[r²SCAN] Ho₃Ru₂Ge₃ (space group Cmcm): elastic stiffness C11 = 202 GPa, elastic stiffness C12 = 90.4 GPa, elastic stiffness C13 = 64.8 GPa, elastic stiffness C22 = 170 GPa, elastic stiffness C23 = 63.2 GPa, elastic stiffness C33 = 212 GPa
[r²SCAN] SrCu₄Zn₄ (space group I4/m) (remark: elastically unstable): elastic stiffness C16 = -4.4 GPa
[r²SCAN] CoFeAlS4 (space group P4122): elastic stiffness C11 = 173 GPa, elastic stiffness C12 = 57.0 GPa, elastic stiffness C13 = 72.2 GPa, elastic stiffness C33 = 150 GPa, elastic stiffness C44 = 61.3 GPa, elastic stiffness C66 = 40.0 GPa
[r²SCAN] Mg₈Rh₂Ir (space group C2/m): elastic stiffness C11 = 131 GPa, elastic stiffness C12 = 48.7 GPa, elastic stiffness C13 = 31.0 GPa, elastic stiffness C22 = 140 GPa, elastic stiffness C23 = 53.6 GPa, elastic stiffness C33 = 168 GPa
[r2SCAN+rVV10] C₄H₁₀ClNO₃ (space group P2₁): elastic stiffness C11 = 22.0 GPa, elastic stiffness C12 = 15.8 GPa, elastic stiffness C13 = 14.1 GPa, elastic stiffness C22 = 24.8 GPa, elastic stiffness C23 = 11.5 GPa, elastic stiffness C33 = 22.0 GPa
[r²SCAN] Y₆AuIn₅ (space group Cmmm): elastic stiffness C11 = 113 GPa, elastic stiffness C12 = 24.1 GPa, elastic stiffness C13 = 61.3 GPa, elastic stiffness C22 = 115 GPa, elastic stiffness C23 = 58.4 GPa, elastic stiffness C33 = 81.2 GPa
[r2SCAN+rVV10] K5AuP2 (space group P63/mmc) (remark: elastically unstable): elastic stiffness C11 = 39.4 GPa, elastic stiffness C12 = 17.7 GPa, elastic stiffness C13 = 6.9 GPa, elastic stiffness C33 = 57.8 GPa, elastic stiffness C44 = -0.6 GPa
[r²SCAN] ordered MgIn₀.₅Al₀.₅F₄ (space group C2/m): elastic stiffness C46 = -1.0 GPa